[r²SCAN] Al1 Os1(110) surface (Pm-3m), 6.4 Å thin film: surface energy γ = 2.65 J/m2
[HSE] 6H-perovskite Ba3CaRu2O9, neutral Ru self-interstitial, 30 atoms per supercell (remark: not the ground state): calculated maximum gap around the Fermi energy = 1.458 eV, calculated gap between the highest occupied and lowest unoccupied levels = 1.458 eV, total spin magnetic moment of the cell = 8 μB, largest local magnetic moment (spin contribution) = 1.581 μB
[HISS] RhPdO2 (R-3m), (10-10) surface, 3.5 Å film: WF = 5.93 eV
[SG4] Ag3 Ba2 Ga1 Sn4 (P-4m2), Cd substitutional on Ag (4-fold site), 1 of 12 replaced (remark: doubtful: it includes the strain energy of another functional's geometry): substitution energy E_sub = -0.13 eV
[r²SCAN+D3(BJ)] La4 Se5 Sr1(001) surface (I4/mmm), 15.1 Å thin film: WF = 2.42 eV
[r²SCAN+D4] Na4OI2 (I4/mmm): heat of formation = -1.56 eV per atom
[SG4] Sc6SeS5 (C2/m): average DOS within approximately ±0.4 eV of the Fermi level = 0.521 states/eV per atom
[MACE-MPA-0 (machine-learned potential)] BaPdSiGe2 (I4mm): elastic stiffness constant C44 = 36.92 GPa, polycrystalline Poisson's ratio ν (Hill average) = 0.293, isotropic aggregate VP = 4.087 km s⁻¹, shear sound speed (polycrystalline) = 2.210 km s⁻¹, Debye temperature derived from elastic moduli = 263.4 K
[r²SCAN+rVV10] Ge2 P2 Sr1 (R-3m): lattice constant a = 3.878 angstrom, c = 25.16 angstrom, density = 4.484 g/cc, mean NN distance = 2.618 angstrom, avg. interlayer spacing = 8.386 angstrom
[PBEsol+DMFT] Hf3Zr4TiN8 (Cm), neutral Hf-on-Zr antisite (site 1 of 4), 48-atom cell: largest screened d-shell local moment in the paramagnetic phase = 0.115 μB, maximum instantaneous local moment of a d shell = 1.421 μB
[HSE] ordered MoGe0.75Si1.25 (P4mm), neutral Si vacancy (site 5 of 5), relative to the pure elements, supercell of 48 atoms (remark: doubtful: it includes the strain energy of another functional's geometry): ΔEf = 3.56 eV
[r²SCAN] In2 Ni1 Pd9 (P4/mmm), Cu substitutional on Pd (site 3 of 4), 1 of 18 replaced (remark: doubtful): spin polarization near the Fermi level = -28.05 %, total spin magnetic moment of the cell = 3.93 μB, largest local magnetic moment (spin contribution) = 1.005 μB
[HSE] Al2 Au1 Ba1 Ge1 (I4mm), neutral Al-on-Au antisite, 25 atoms per supercell: average DOS within approximately ±0.4 eV of the Fermi level = 0.250 states/eV per atom
[HSE] ordered MgGe0.5Si0.5N2(110) surface (Pmn21), 8.4 Å thin film: mean NN distance = 1.817 angstrom, separation of the film's two opposite outermost atomic planes = 7.358 angstrom, min. internuclear distance = 1.664 angstrom
[r²SCAN] Ga1 Hf3 N1(110) surface (Cmcm), 12.7 Å thin film: surface energy γ = 2.35 J/m2
[r²SCAN] In2 Pt2 Sr1 (P-1): average DOS within approximately ±0.4 eV of the Fermi level = 0.452 states/eV per atom
[HSE] Be1 Mg3 S4 (I-42m): cell volume per atom = 20.3 A^3/atom
[AM05] ordered Rb0.5Na0.5PbAs(11-20) surface (P3m1), 10.7 Å thin film: electron affinity χ = 2.67 eV
[HSE] L12 VRh3(311) surface, 5.7 Å thin film: average DOS within approximately ±0.2 eV of the Fermi level = 0.678 states/eV per atom
[r²SCAN] D022 NbAl3 (I4/mmm), As substitutional on Nb, 1 of 9 replaced: substitution energy E_sub = 3.72 eV
[PET-OMat-S (machine-learned potential)] Bi3 Sb5 Sc10 Te2 (Amm2): cell volume per atom = 26.2 A^3/atom
[r²SCAN+SOC] Nb1 W1 (P4/nmm): cell volume per atom = 16.8 A^3/atom
[MN15] MgHgZnS3 (C2), Sb substituting for Hg, 1 in 5 (remark: doubtful): calculated maximum gap around the Fermi energy = 2.512 eV
[LDA] Pd4Al (P213), (001) surface, 6.6 Å film (remark: doubtful: it includes the strain energy of another functional's geometry): surface energy γ = 2.10 J/m2